crystal, space group, theory, calculated electronic band gap [eV]
NiRu7, Fm-3m, HSE06, 0.0
Br6Cs3Sc, Fm-3m, HSE06, 4.8